O_S point defect in suspended monolayer 2H-MoS₂
functional: r2SCAN+rVV10
remark: not checked against measurements
formation energy of the neutral defect, referenced to O₂ gas and α-S: -1.34 eV

I_S point defect in suspended monolayer 2H-WS₂
functional: HSE06
remark: not checked against measurements
E_f (q = 0) vs. solid I and α-S: 2.89 eV

Ga on B's site beside a vacancy of N in free-standing monolayer h-BN
functional: HSE06
remark: not checked against measurements
formation energy when neutral (from solid Ga, α-B and N2 gas): 8.45 eV

Si adsorbed on free-standing single-layer 2H-WSe₂
functional: r2SCAN+rVV10
remark: not checked against measurements
formation energy when neutral (from diamond-structure Si): 3.61 eV

free-standing pentagonal PdS₂ ML with Pt on one Pd site
functional: rev-vdW-DF2
remark: not checked against measurements
formation energy when neutral (from fcc Pt and fcc Pd): -0.09 eV

P on S's site in free-standing monolayer SnS (puckered)
functional: HSE06
remark: not checked against measurements
formation energy when neutral (from black P and α-S): 2.00 eV

Ta substitutional at the Hf site of freestanding single-layer 1T-HfS₂
functional: rev-vdW-DF2
remark: a lower bound, as the guest's own compounds aren't counted; not checked against measurements
formation energy of the neutral defect under Hf-rich conditions, with μ_Ta referenced to bcc Ta: 2.16 eV
formation energy of the neutral defect under S-rich conditions, with μ_Ta referenced to bcc Ta: -2.55 eV

Al_Ga defect in a free-standing GaS monolayer
functional: HSE06
remark: not checked against measurements
formation energy when neutral (from fcc Al and solid Ga): -0.55 eV

CN on Te's site in free-standing monolayer 2H-MoTe2
functional: HSE06
remark: not checked against measurements
formation energy when neutral (from graphite, N2 gas and solid Te): 2.66 eV

Se_ad on the S-terminated surface of free-standing monolayer MoSSe (Janus 2H)
functional: r2SCAN+rVV10
remark: not checked against measurements
formation energy in the neutral charge state (μ_Se from bulk Se): 1.17 eV

vanadium on Mo's site beside an adatom of H in free-standing monolayer 2H-MoSe2
functional: rev-vdW-DF2
remark: the same atoms are lower as another defect; not checked against measurements
formation energy when neutral (from bcc V, H2 gas and bcc Mo): 0.72 eV

an adatom of O on free-standing monolayer antimonene (buckled honeycomb)
functional: HSE06
remark: depends on the cell's size; not checked against measurements
defect formation energy in the neutral charge state, with the chemical potential set by O₂ gas: -1.20 eV

freestanding TiS₃ monolayer with one inner S atom replaced by O
functional: r2SCAN+rVV10
remark: not checked against measurements
formation energy of the neutral defect, referenced to O₂ gas and α-S: -1.57 eV

Ge-adatom defect on free-standing monolayer GeSe in the puckered phase
functional: r2SCAN+rVV10
remark: the same atoms are lower as another defect; not checked against measurements
formation energy when neutral (from diamond-structure Ge): 1.65 eV
formation energy of the neutral defect under Ge-rich conditions: 1.65 eV
formation energy of the neutral defect under Se-rich conditions: 1.82 eV

adjacent S vacancies in the same plane of free-standing monolayer 1T-ZrS₂
functional: rev-vdW-DF2
remark: depends on the cell's size; not checked against measurements
neutral formation energy referenced to α-S: 5.75 eV
formation energy of the neutral defect under Zr-rich conditions: 1.05 eV
formation energy of the neutral defect under S-rich conditions: 5.75 eV

Pd substitutional at the Pt site of freestanding single-layer 1T-PtS₂
functional: r2SCAN+rVV10
remark: not checked against measurements
formation energy when neutral (from fcc Pd and fcc Pt): 0.60 eV

freestanding WSi₂N₄ monolayer with one inner N atom replaced by Si
functional: rev-vdW-DF2
remark: the same atoms are lower as another defect; not checked against measurements
formation energy when neutral (from diamond-structure Si and N2 gas): 6.99 eV

Mg substitutional at the Sn site of freestanding single-layer 1T-SnS₂
functional: r2SCAN+rVV10
remark: a lower bound, as the guest's own compounds aren't counted; not checked against measurements
formation enthalpy of the neutral defect, ΔHf(q = 0), Sn-rich, Mg chemical potential set by hcp Mg: 0.01 eV
formation enthalpy of the neutral defect, ΔHf(q = 0), S-rich, Mg chemical potential set by hcp Mg: -1.37 eV

an adatom of Cl on free-standing monolayer phosphorene
functional: HSE06
remark: not checked against measurements
defect formation energy in the neutral charge state, with the chemical potential set by Cl₂ gas: -0.05 eV

N_Te point defect in suspended monolayer 2H-WTe₂
functional: HSE06
remark: not checked against measurements
defect formation energy in the neutral charge state, with chemical potentials set by N₂ gas and solid Te: 0.89 eV

Ta substitutional at the Hf site of freestanding single-layer 1T-HfSe₂
functional: HSE06
remark: not checked against measurements
formation energy when neutral (from bcc Ta and hcp Hf): 2.36 eV

Cl on an inner site of N in free-standing monolayer MoSi2N4
functional: HSE06
remark: not checked against measurements
formation energy when neutral (from Cl2 gas and N2 gas): 4.07 eV